DFT results

[r²SCAN] FeSbSe in P21/c: electron effective mass along c = 1.8 mₑ, electron effective mass along [010] = 4.3 mₑ, electron effective mass perpendicular to the bc plane = 5.8 mₑ
[r²SCAN] Sc3MoN4 in P2/c: average Bader charge of Sc = 1.85 e, average Bader charge of Mo = 1.62 e, average Bader charge of N = -1.79 e
[r2SCAN+rVV10] Sm4NBr2Cl3 in C2/m: E_form = -2.1 eV/atom
[r2SCAN+U] Ag3FeV2O8 in C2/c: bulk modulus K = 94 GPa
[r2SCAN+U] CaMn4Si5O15 in P-1: effective density of states at the valence band edge at room temperature = 3.5e+20 cm⁻³, separation of the two highest valence bands in the VBM spin channel = 0.03 eV, energy offset to the valence-band maximum of the other spin channel = 0.07 eV
[r2SCAN+rVV10] Y2SbP in R-3m: P-site Vzz = -0.58 ×10²¹ V/m², quadrupole asymmetry parameter for phosphorus = 0.00
[r2SCAN+rVV10] PrTbH2Cl4 in P-6m2: CBM effective mass = 3.10 mₑ
[r2SCAN+rVV10] Ag2HgGeTeS3 in Cm: density of states effective mass for electrons = 0.11 mₑ, Nc at room temperature = 9.6e+17 cm⁻³, E_CB2 − E_CB1 = 1.78 eV, hole eff. mass = 0.77 mₑ, DOS effective mass m*_DOS (holes) = 1.8 mₑ, effective density of states at the valence band edge at room temperature = 6.1e+19 cm⁻³
[HSE06] Cs3NaZn2Cl8 in P-3m1: calculated bandgap energy = 6.1 eV
[r²SCAN] Zr4MnNiP2 in Pm: volume scaling exponent of the magnetic moment = 1.50, inverse volume compressibility = 142 GPa
[r2SCAN+U] RbFeIrO6 in C2: calculated smallest direct gap = 0.68 eV
[r²SCAN] SrRhAl4 in Pmma: bare Drude plasma energy = 3.99 eV, minimum unscreened plasma energy over polarizations = 3.26 eV, ħω of the lowest plasmon = 14.20 eV, solar absorptance of an opaque sample = 46 %, T_lum (film thickness 10 nm) = 19 %, spectral extent of optical hyperbolicity = 0.00 eV
[r2SCAN+U+rVV10] Fe(CO3)2 in P-3: shear modulus = 29.2 GPa, Young modulus = 71.2 GPa, Poisson's ratio (μ) = 0.22, ρ = 3.17 g/cc, inverse volume compressibility = 37.5 GPa, universal anisotropy index A^U = 3.9
[r²SCAN] CaSc3Fe in Pm-3m: net magnetization = 0.013 T, spin polarization at EF = 28 %
[r²SCAN] Sr4Mg3Ir2 in C2/m: mean atomic volume = 30 Å³/atom
[r²SCAN] PdAu2Zn6 in C2/m (remark: metallic, and in good metals electrons carry most of the heat): Pugh's ductility index (B/G) = 3.46, P-wave velocity VP = 3.98 km s⁻¹, transverse wave speed cT = 1.82 km s⁻¹, average elastic wave velocity vm = 2.05 km s⁻¹, Debye temperature θD = 249 K, glass limit of κ_lat = 0.71 W/m-K
[r²SCAN] Sr2ScNbO6 in P2_1/c: E_hull = 0.0 meV per atom, E_coh = 6.53 eV/atom, ρ = 5.19 g/cc
[r2SCAN+rVV10] Ba2CrS3 in Pnma: Drude plasma frequency = 1.15 eV, rms band velocity at the Fermi level = 1.75 ×10⁵ m/s, product of resistivity and mean free path = 75.4 ×10⁻¹⁶ Ω m², plasma frequency along the direction where it is lowest = 0.15 eV, highest plasma frequency ωp in any direction = 1.91 eV, ρ × λ (best axis) = 28.2 ×10⁻¹⁶ Ω m²
[r²SCAN] Ag3O in P-31m: Drude plasma frequency = 1.76 eV, rms band velocity at the Fermi level = 3.52 ×10⁵ m/s, product of resistivity and mean free path = 63.1 ×10⁻¹⁶ Ω m², plasma frequency along the direction where it is lowest = 1.59 eV, highest plasma frequency ωp in any direction = 2.04 eV, ρ × λ (best axis) = 52.0 ×10⁻¹⁶ Ω m²
[r²SCAN] Y2Ta2GeSi in P4mm: nearest-neighbour Ta–Si distance = 2.71 Å, nearest-neighbour Ta–Ge distance = 2.77 Å, nearest-neighbour Y–Ge distance = 2.96 Å, nearest-neighbour Y–Si distance = 2.97 Å
[r2SCAN+rVV10 shifted to the HSE06 gap] C12H10Br2N2Zn in P-1: refractive index at 589 nm for light polarized at 29° to a = 1.68, refractive index for 589 nm light polarised at an angle of 37° to the b-axis = 1.97, refractive index (589 nm, 50° from c) = 2.45
[r²SCAN] La2InSi in Amm2: shear modulus = 33.2 GPa, Young modulus = 83.2 GPa, Poisson's ratio (μ) = 0.25, ρ = 5.97 g/cc, inverse volume compressibility = 54.5 GPa, universal anisotropy index A^U = 0.36
[r²SCAN] La2S6O21 in P-1: shear modulus = 19.7 GPa, Young modulus = 50.4 GPa, Poisson's ratio (μ) = 0.28, ρ = 3.25 g/cc, inverse volume compressibility = 35.2 GPa, universal anisotropy index A^U = 0.83
[HSE06] FrIBr2 in R-3m: calculated bandgap energy = 2.8 eV